First-principles data

We ran r2SCAN on HSE06 geometries on a F_As center in gallium arsenide (GaAs) (charge +1, spin 1/2, about Cs symmetry, nucleus: As with 4 Ga at 2.45 to 2.48 Å, 2.48 Å from the atom with the most spin) (remark: this charge is never the stable one) and found that its quadrupole coupling eQVzz/h of ⁷⁵As is 19.0 MHz and its net spin on the atom (in its Voronoi cell) is 0.039 electrons.